When a Si atom (bonded to 4 O at 1.61 to 1.63 Å; 3.4 Å from the defect's centre; 1.7 Å into the amorphous SiO2 from the interface) at interstitial H (charge -1; 2.4 Å into the amorphous SiO2 from the interface) in a stack of SiO2-on-silicon system with (111) substrate orientation is calculated with HSE06 ΔSCF (remark: atoms' shifts narrowly missed their lab check; one small model of the interface; a bond of the stack has broken; the frozen core made Si's shifts 12% too large in test molecules; includes this model's interface dipole), the Si 2p CLS vs. the average BE inside defect-free Si is 3.00 eV. When Ga on Al's site next to Si on Al's site in α-Al2O3 (R-3c) (charge +1, atom: Si with 6 O at 1.75 to 1.88 Å, part of the defect) is calculated with HSE06 ΔSCF on r²SCAN geometries (remark: such values missed their lab check; the frozen core may make Si's shifts 10 to 20% too large), the Si 2p core-level shift with respect to Si_Al in the +1 charge state is -0.06 eV. We ran r²SCAN ΔSCF on HSE06 geometries on a Si atom (bonded to 2 O at 1.59 to 1.67 Å, 1 C at 2.02 Å and 1 Si at 2.63 Å; 1.4 Å from the defect's centre; 1.5 Å into the amorphous SiO2 from the interface at the C face (000-1) of 4H-SiC) at an O vacancy (charge 0; 2.5 Å into the amorphous SiO2 from the interface at the C face (000-1) of 4H-SiC) in a stack of SiO2 on the polar faces of 4H-SiC (remark: atoms' shifts narrowly missed their lab check; one small model of the interface; the frozen core made Si's shifts 12% too large in test molecules; includes this model's interface dipole) and found that its Si 2p binding energy shift with respect to the average in the interior of defect-free 4H-SiC is 1.44 eV. We ran HSE06 ΔSCF on a Si atom (bonded to 1 O at 1.66 Å, 1 N at 1.73 Å and 2 Si at 2.33 to 2.37 Å; bonded to the added N; 0.6 Å into the Si from the interface) at a Si dangling bond (backed by two Si and one O) with added NH2 (charge 0; 0.4 Å into the amorphous HfO2 from the interface) in a stack of HfO2-on-silicon system with (001) substrate orientation (remark: atoms' shifts narrowly missed their lab check; one small model of the interface; the frozen core made Si's shifts 12% too large in test molecules) and found that its Si 2p CLS vs. the average BE inside defect-free Si is 1.39 eV. When a Si atom (bonded to 1 O at 1.66 Å and 3 Si at 2.38 to 2.47 Å; 2.0 Å from the defect's centre; 0.4 Å into the Si0.75Ge0.25 from the Si0.75Ge0.25/SiO2 interface at the channel's upper face) at an O vacancy with added F (charge -1; 0.6 Å into the amorphous SiO2 from the Si0.75Ge0.25/SiO2 interface at the channel's upper face) in a stack of HfO2 with an interfacial layer of SiO2 on Si0.75Ge0.25(001) strained to match silicon is calculated with PBEsol ΔSCF on HSE06 geometries (remark: atoms' shifts narrowly missed their lab check; one small model of the interface; the alloy is an ordered stand-in; the frozen core made Si's shifts 12% too large in test molecules), the Si 2p binding energy minus its average over interior sites of the Si0.75Ge0.25 without the defect is 0.54 eV, the initial-state term of the Si 2p XPS chemical shift, measured from the mean peak position within the Si0.75Ge0.25 layer of the defect-free model is 0.23 eV and the final-state shift ΔE_fin(Si 2p) relative to the defect-free Si0.75Ge0.25 interior mean is 0.31 eV. We ran HSE06 ΔSCF on a Si atom (bonded to 4 O at 1.58 to 1.79 Å; 5.2 Å from the defect's centre; 4.5 Å into the amorphous SiO2 from the interface) at an O vacancy with added 2 H (charge +4; 0.2 Å into the amorphous SiO2 from the interface) in a stack of amorphous InGaZnO4 capped with amorphous SiO2 (model no. 2) (remark: atoms' shifts narrowly missed their lab check; one small model of the interface; atoms move off their sites; the passivant doesn't stay bonded at the defect; the frozen core made Si's shifts 12% too large in test molecules) and found that its Si 2p chemical shift relative to the same atom in the absence of the defect is 3.45 eV. When a Si atom (bonded to 1 O at 1.59 Å and 3 Si at 2.35 to 2.36 Å; bonded to the added O; 0.9 Å into the Si from the interface) at a Si dangling bond (backed by three Si, a model of the Pb1 centre) with added O (charge -1; 0.2 Å into the Si from the interface) in a stack of Si4O5N2-on-silicon system with (001) substrate orientation is calculated with PBEsol ΔSCF on HSE06 geometries (remark: atoms' shifts narrowly missed their lab check; one small model of the interface; the frozen core made Si's shifts 12% too large in test molecules), the Si 2p chemical shift relative to the same atom in the absence of the defect is 0.11 eV, the Si 2p chemical shift due to initial-state effects, relative to the same atom in the defect-free system is -0.03 eV and the final-state (screening) contribution to the Si 2p binding energy shift relative to the same atom in the defect-free structure is 0.14 eV. When a Si atom (bonded to 4 N at 1.71 to 1.78 Å; 3.4 Å from the defect's centre; 3.2 Å into the amorphous Si3N4 from the interface at the N face (000-1) of Al0.25Ga0.75N) at an N vacancy (charge +3; 4.0 Å into the amorphous Si3N4 from the interface at the N face (000-1) of Al0.25Ga0.75N) in a stack of Si3N4 on polar-face Al0.25Ga0.75N is calculated with PBEsol ΔSCF on HSE06 geometries (remark: atoms' shifts narrowly missed their lab check; one small model of the interface; the frozen core made Si's shifts 12% too large in test molecules), the Si 2p XPS peak shift toward higher binding energy from the average position inside the amorphous Si3N4 before the defect is introduced is 0.99 eV, the Si 2p initial-state shift with respect to the average binding energy in the interior of the amorphous Si3N4 without the defect is 1.11 eV and the screening contribution to the Si 2p binding-energy shift with respect to the average inside the a-Si3N4 without the defect is -0.12 eV. When a Si atom (bonded to 1 O at 1.87 Å and 3 Si at 2.34 to 2.38 Å; 2.5 Å from the defect's centre; 0.8 Å into the Si0.75Ge0.25 from the interface) at interstitial H (charge +1; 1.2 Å into the amorphous SiO2 from the interface) in a stack of SiO2 on Si0.75Ge0.25(110) biaxially strained to the Si lattice constant is calculated with HSE06 ΔSCF (remark: atoms' shifts narrowly missed their lab check; one small model of the interface; the frozen core made Si's shifts 12% too large in test molecules), the Si 2p chemical shift relative to the same atom in the absence of the defect is 0.84 eV. When a Sc–vacancy defect pair (Sc_Si–V_C) in 4H-SiC (4H polytype, charge -1, on the C site with 4 Si at 1.88 to 1.90 Å and the Si site with 4 C at 1.88 to 1.89 Å, atom: Si with 3 C at 1.90 to 1.91 Å, 1.9 Å from the defect) is calculated with r²SCAN ΔSCF (remark: such values missed their lab check; the ground state's spin is unsure; the frozen core may make Si's shifts 10 to 20% too large), the silicon 2p core-electron binding energy minus its value at the same site in the defect-free lattice is -1.52 eV, the Si 2p binding energy minus its site-averaged value in the defect-free lattice is -1.50 eV, the initial-state Si 2p binding-energy shift with respect to the corresponding site in the pristine crystal is -1.16 eV and the final-state relaxation contribution to the Si 2p BE shift from the perfect-lattice value at the same site is -0.36 eV. When a Si atom (bonded to 3 O at 1.67 to 1.70 Å and 1 Hf at 2.79 Å; 2.8 Å from the defect's centre; 0.9 Å into the amorphous SiO2 from the interface) at an O vacancy with added H (charge -1; 1.6 Å into the amorphous HfO2 from the interface) in a stack of amorphous HfO2 on amorphous SiO2 is calculated with HSE06 ΔSCF (remark: atoms' shifts narrowly missed their lab check; one small model of the interface; includes a wider rearrangement of the stack; atoms move off their sites; the frozen core made Si's shifts 12% too large in test molecules), the Si 2p XPS peak shift toward higher binding energy from the average position inside the amorphous SiO2 before the defect is introduced is -2.04 eV. When a Si atom (bonded to 2 Si at 2.36 to 2.50 Å and 1 Ge at 2.40 Å; 2.0 Å from the defect's centre; 3.5 Å into the Si0.5Ge0.5 from the interface) at a Si vacancy (charge 0; 4.9 Å into the Si0.5Ge0.5 from the interface) in a stack of fully strained Si0.5Ge0.5 on Si(001) is calculated with HSE06 ΔSCF (remark: atoms' shifts narrowly missed their lab check; one small model of the interface; the frozen core made Si's shifts 12% too large in test molecules), the Si 2p binding energy minus its average over interior sites of the Si0.5Ge0.5 without the defect is 0.17 eV. When Si on Zr's site next to Si on Zr's site in monoclinic ZrO2 (P21/c) (charge 0, atom: Si with 6 O at 1.76 to 1.88 Å, part of the defect) is calculated with r²SCAN ΔSCF (remark: such values missed their lab check; the frozen core may make Si's shifts 10 to 20% too large), the Si 2p core-level shift with respect to Si_Zr in the 0 charge state is 0.19 eV, the initial-state component of the Si 2p XPS chemical shift, referenced to silicon substituting for zirconium in the 0 charge state is 0.43 eV and the Si 2p XPS shift due to final-state effects (referenced to silicon substituting for zirconium in the 0 charge state) is -0.24 eV. When a Si atom (bonded to 3 O at 1.66 to 1.69 Å and 1 Zr at 3.09 Å; 1.4 Å from the defect's centre; 0.2 Å into the amorphous SiO2 from the SiO2/Hf0.5Zr0.5O2 interface nearest the channel's lower face) at an O vacancy (charge 0; 0.9 Å into the amorphous Hf0.5Zr0.5O2 from the SiO2/Hf0.5Zr0.5O2 interface nearest the channel's lower face) in a stack of Hf0.5Zr0.5O2/SiO2/(001) Si heterostructure is calculated with HSE06 ΔSCF (remark: atoms' shifts narrowly missed their lab check; one small model of the interface; the frozen core made Si's shifts 12% too large in test molecules), the Si 2p chemical shift relative to the same atom in the absence of the defect is -1.55 eV. When a Si atom (bonded to 4 O at 1.59 to 1.83 Å; 2.3 Å from the defect's centre; 2.2 Å into the amorphous SiO2 from the interface) at an O vacancy (charge +2; 3.1 Å into the amorphous SiO2 from the interface) in a stack of non-crystalline Al2O3 layer over a non-crystalline SiO2 underlayer is calculated with r²SCAN ΔSCF on HSE06 geometries (remark: atoms' shifts narrowly missed their lab check; one small model of the interface; atoms move off their sites; the frozen core made Si's shifts 12% too large in test molecules; not converged with the cell's size), the Si 2p XPS peak shift toward higher binding energy from the average position inside the amorphous SiO2 before the defect is introduced is 1.90 eV. We ran HSE06 ΔSCF on r²SCAN geometries on a vacancy–H defect pair (V_O–H_i) in sinoite (Si2N2O) (charge +1, atom: Si with 3 N at 1.69 Å and 1 H at 1.70 Å, 1.7 Å from the defect) (remark: such values missed their lab check; the H fills the vacancy; the frozen core may make Si's shifts 10 to 20% too large) and found that its Si 2p core-level shift (CLS) referenced to the ideal bulk crystal is 0.93 eV. We ran r²SCAN ΔSCF on a Si–Si defect pair (Si_Al–Si_Al) in wurtzite AlN (charge 0, atom: Si with 4 N at 1.71 to 1.80 Å, part of the defect) (remark: such values missed their lab check; the frozen core may make Si's shifts 10 to 20% too large) and found that its Si 2p core-level shift with respect to Si_Al in the +1 charge state is -0.89 eV, its initial-state component of the Si 2p XPS chemical shift, referenced to silicon substituting for aluminum in the +1 charge state is -0.88 eV and its Si 2p XPS shift due to final-state effects (referenced to silicon substituting for aluminum in the +1 charge state) is -0.01 eV. We ran HSE06 ΔSCF on a Si atom (bonded to 1 O at 1.68 Å and 3 Si at 2.39 to 2.49 Å; 1.3 Å from the defect's centre; 0.3 Å into the Si from the Si/SiO2 interface at the channel's upper face) at an O vacancy (charge 0; 0.1 Å into the amorphous SiO2 from the Si/SiO2 interface at the channel's upper face) in a stack of HfO2/SiO2/(001) Si heterostructure (remark: atoms' shifts narrowly missed their lab check; one small model of the interface; the frozen core made Si's shifts 12% too large in test molecules) and found that its Si 2p CLS vs. the average BE inside defect-free Si is 1.37 eV. When a Si atom (bonded to 3 Si at 2.35 to 2.37 Å and 1 Ge at 2.40 Å; 2.4 Å from the defect's centre; 7.6 Å into the Si0.75Ge0.25 from the other interface) at interstitial H (charge -1; 7.7 Å into the Si0.75Ge0.25 from the interface) in a stack of Si0.75Ge0.25(001) with a pseudomorphic Si overlayer is calculated with r²SCAN ΔSCF on HSE06 geometries (remark: atoms' shifts narrowly missed their lab check; one small model of the interface; the frozen core made Si's shifts 12% too large in test molecules), the Si 2p binding energy minus its average over interior sites of the Si0.75Ge0.25 without the defect is -0.32 eV.